Simulation summary

When N$_2$H$_4$* decomposition to 2 NH$_2$* on the acetylacetonate-covered Ru(0001) surface (2.5 ligands/nm²) (1.59 nm² cell, acac: acetylacetonate) is calculated with optB88-vdW//rev-vdW-DF2 (remark: not checked against measurements), the reaction energy (each species adsorbed separately) is -1.04 eV.